Simulation summary

Co₃Nb₃Ge₂Si (P-62m); DFT-PBEsol (remark: doubtful: the average over energy may be far from the value at the Fermi level itself, and can even change the other way); density of states within about 0.4 eV of the Fermi energy: 0.842 states/eV per atom
In2Al3As3P2 (Imm2); DFT-r2SCAN (remark: doubtful: it includes the strain energy of another functional's geometry); E_form: -0.55 eV/atom
(11-20)-oriented ordered Mg₀.₅Zn₀.₅O surface (P3m1), thickness t = 4.9 Å; DFT-PBEsol; ionisation energy: 5.74 eV
In₅NP₂As₂ (Cm), neutral antisite indium on the arsenic sublattice (In_As) (site 2 of 2), 30-atom supercell; SCAN (remark: doubtful); total spin magnetic moment of the cell: 0.444 Bohr magnetons; maximum site-projected spin moment: 0.058 Bohr magnetons
Rh, (110) film, about 8 Å thick, with Cu for the outermost Rh; DFT-PBEsol; E_vac − EF: 4.86 eV
Ge3C (R3m); PET-OMat-S (machine-learned potential); second-order elastic constant C44: 49.50 GPa
Se5S4 (P1); DFT (LDA) (remark: doubtful: it includes the strain energy of another functional's geometry); mixing enthalpy (reference states: Se and S, both in space group P3121): 35.63 meV atom⁻¹
(0 1 0)-oriented Zr₄CN₃ surface (C2/m), thickness t = 4.9 Å; DFT-r2SCAN (remark: doubtful: it includes the strain energy of another functional's geometry); surface energy σ: 3.13 J m-2
NiCu3 (Pmmm); DFT-PBE (remark: doubtful); density of states within about 0.2 eV of the Fermi energy: 0.522 states/eV per atom
Fe₂CsSiAs (I4mm); DFT-PBE; net spin moment: 0.49 μB/atom
cupric bromide (C2/m), ε_biaxial = -0.8%, strain plane (001); PBE+D3; density of states within about 0.4 eV of the Fermi energy: 0.624 states/eV per atom
Mo₃S₄Se₂ (Cm); HSE06@PBE; theoretical bandgap energy: 1.19 eV